First-principles data

formula, symmetry, system, functional, E_surf [J/m2]
C4 Mo1 Ti4(001) slab, I4/m, 8.6 Å slab, PBEsol, 1.9